First-principles data

[r2SCAN on HSE06 geometries] cubic Y2O3 (Ia-3), Al on Y's site next to Zr on Y's site, charge 0, spin 1/2, on the Y site with 6 O at a mean 2.28 Å and the Y site with 6 O at a mean 2.28 Å, about C1 symmetry, nucleus: Y with 6 O at 2.24 to 2.42 Å, with the most spin (remark: hardly checked against measurements for such a metal; the orbital term is left out, and may be large; the isotropic part lacks core polarization): isotropic ⁸⁹Y hyperfine coupling a = -47.9 MHz, axial ⁸⁹Y hyperfine coupling b (A∥ = a + 2b) = -4.62 MHz